Cd3 O5 Si1 (100) surface (P4/nmm), outermost layer half a plane of Cd, subsurface O, from the bulk band edges by HSE06 -> ionization energy 6.51 eV